formula & system & theory & remark & segregation energy from the fifth atomic layer to an adatom's place (negative if favourable) [eV] & segregation energy from the fifth atomic layer to the top atomic layer (a site that bears an adatom) (negative if favourable) [eV] & segregation energy from the fifth atomic layer to the top atomic layer (a threefold site) (negative if favourable) [eV] & fifth-to-third atomic layer segregation energy ΔE_seg (negative when energetically favored) [eV] \\
\hline
clean GaN(0001)-2×2 with Ga adatoms, strained by −3.0% in its plane & neutral Al atom on Ga's site, 0.99 nm² surface cell & HSE06-D3(BJ)//r2SCAN+rVV10 & r2SCAN+rVV10 missed its lab check & 2.35 & 0.62 & 0.37 & -0.08 \\